MACE-MPA-0 (machine-learned potential) predicts that AgCuZnGeTe4 [I-4] has a formation energy of -0.20 eV/atom.
PET-OMat-S (machine-learned potential) predicts that Al4Pb [I4/m] has a lowest Γ-point phonon frequency excluding acoustic modes (imaginary reported as negative) of 92.45 1/cm.
HSE06+D3(BJ) predicts that H3F2 [P1] (at 4.5 GPa) has a calculated E_gap of 10.74 eV.
DFT (r2SCAN) gives MgIn2TiO6 [R3] a formation energy of -2.49 eV/atom.